{"compound": "N in place of O close to the boundary between an amorphous Al2O3 film and the underlying bixbyite-structure In2O3(001)", "system": "in bixbyite In2O3, 7.2 Å from interface 1", "method": "r2SCAN meta-GGA", "remark": "one site in one model; the defect moves or rebonds away from this site; an unsure charge correction; the same calculation in HSE06 missed its lab check", "ε(+4/+2) above E_V of bixbyite In2O3 [eV]": 0.55}